Simulation summary

[GGA-PBE] orthorhombic Sr3CaSe4 (space group Cmmm) (remark: without LO-TO splitting): highest zone-center phonon frequency = 193 cm⁻¹
[rSCAN] hexagonal Ni6BSi2 (space group P-62m), +1% equibiaxial strain in (0001), other strain components zero: density of states within about 0.2 eV of the Fermi level = 0.450 states/eV per atom
[rSCAN] Pb2SnTiO6 (space group Imm2) (remark: doubtful: it includes the strain energy of another functional's geometry): formation energy = -2.10 eV per atom
[GGA-PBE] BaSr2P2O8 (space group R-3m), +1.5% biaxial strain in the (0001) plane: hole mass (harmonic mean over directions) = 2.148 m_e, energy relative to the unstrained cell = 2.436 meV/atom, mean in-plane stress, positive in tension = 2.110 GPa
[GGA-PBE] monoclinic Ga2PAs (space group Cm): lowest optical phonon at the zone centre (negative if imaginary) = 65.02 cm⁻¹
[GGA-PBEsol] trigonal MoReSn2Se8 (space group P3m1), at the lattice parameters of MoReSn2S8: density of states within about 0.4 eV of the Fermi level = 0.502 states/eV per atom
[DFT-LDA] rhombohedral Pb4As2S5Te2 (space group R-3m), at the lattice parameters of Pb4Sb2S5Te2 (remark: doubtful: the gap is so narrow that the bands may be crossed or inverted): computed band gap = 0.11 eV
[GGA-PBE] orthorhombic CdZn3S2Te2 (space group Cmm2), uniaxial strain ε = +1.5% along [001]: mean electron effective mass = 0.09 electron masses
[GGA-PBE] cubic NaPb2Se6I (space group Fm-3m): density = 5.788 g/cm³, mean distance to the nearest neighbour = 2.868 Å, lattice constant a = 10.60 Å, mean distance from the Se site to its first shell of neighbours = 2.647 Å
[rVV10] InGe2SbTe5 (space group P3m1): density = 6.065 g/cm³, mean distance to the nearest neighbour = 3.011 Å, lattice constant a = 4.344 Å, lattice constant c = 17.09 Å, mean distance from the In site to its 6 nearest neighbours = 3.072 Å [measured: InGe2SbTe5 (trigonal, P-3m1): density 6.4356 g/cm³ (X-ray density from lattice parameters)]
[DFT-LDA] rhombohedral PbHgSSe (space group R3m), at p = 4 GPa: volume = 22.2 Å³ per atom
[GFN1-xTB (tight binding)] In2GaAlP2As2 (space group Pm), Pm order with 46% unlike pairs: volume = 23.9 Å³ per atom
[r²SCAN] tetragonal TiHfCN (space group P4/mmm): density of states within about 0.2 eV of the Fermi level = 0.277 states/eV per atom, mean Fermi velocity = 7.095 10⁵ m/s
[GGA-PBE] tetragonal InLiSe (space group P4/mmm): density = 4.302 g/cm³, mean distance to the nearest neighbour = 2.686 Å, lattice constant a = 3.744 Å, lattice constant c = 5.527 Å, mean distance from the Li site to its 4 nearest neighbours = 2.647 Å
[GGA-PBEsol] TiSi (space group Fm-3m): density of states within about 0.2 eV of the Fermi level = 0.301 states/eV per atom, mean Fermi velocity = 3.503 10⁵ m/s, energy relative to the Cmmm structure = 132.8 meV/atom
[PBE+D3(BJ)] Sb4Se3Te3 (space group Pmn21), +1% biaxial strain in the (010) plane: hole mass (harmonic mean over directions) = 0.721 m_e, energy relative to the unstrained cell = 1.275 meV/atom, mean in-plane stress, positive in tension = 0.724 GPa
[rSCAN] AuGaSeTe, sheet: density of states within about 0.2 eV of the Fermi level = 0.607 states/eV per atom
[GGA-PBEsol] rhombohedral silver sulfide bromide (space group R3) (remark: without LO-TO splitting): highest zone-center phonon frequency = 270 cm⁻¹
[GGA-PBE] monoclinic CuFeTa2O7 (space group C2) (remark: doubtful: it includes the strain energy of another functional's geometry): formation energy = -2.03 eV per atom
[PBE+D3(BJ)] HfSSe (space group P3m1): volume = 23.0 Å³ per atom
[MACE-MPA-0 (machine-learned potential)] monoclinic Mg3Cd4HgTe8 (space group Pm): lowest optical phonon at the zone centre (negative if imaginary) = 22.29 cm⁻¹
[GGA-PBE] orthorhombic Co4HfVSi4 (space group Cmmm): formation energy = -0.55 eV per atom
[HSE03] CaCo2O4 (space group Pnma): computed smallest direct gap = 3.341 eV
[GGA-PBEsol] BaSrZrSnO6 (space group F-43m), +3% uniaxial strain along [001], other dimensions held: computed smallest direct gap = 3.963 eV
[GGA-PBEsol] cubic lead titanate, at the lattice parameters of BaTiO3 (remark: without LO-TO splitting): highest zone-center phonon frequency = 442 cm⁻¹ [measured: unstrained PbTiO3 (tetragonal, P4mm): highest zone-centre phonon 794 cm⁻¹ (single crystal, A1(LO3) mode, Raman)]
[MACE-MPA-0 (machine-learned potential)] orthorhombic Ti4O7Te (space group Pmm2): bulk modulus = 63 GPa
[GGA-PBE] cubic W6Fe2Co4B (space group Fd-3m): volume = 12.5 Å³ per atom
[PET-OMat-S (machine-learned potential)] Ge5Si7 (space group Cm) (remark: without LO-TO splitting): highest zone-center phonon frequency = 473 cm⁻¹
[GGA-PBE] In2GaAlO6 (space group Cm): volume = 12.2 Å³ per atom
[GGA-PBEsol] rhombohedral RuIr3O8 (space group R-3): computed band gap = 0.00 eV
[GGA-PBE] orthorhombic Pt2GeSi (space group Pmn21), ε_biax = -0.75% in the (010) plane (remark: doubtful: the k-mesh, or the interpolation on it, may be too coarse): density of states within about 0.2 eV of the Fermi level = 0.247 states/eV per atom
[GGA-PBE] orthorhombic Co5Rh (space group Pmm2), at the lattice parameters of Ru5Rh: net magnetic moment = 1.62 μB per atom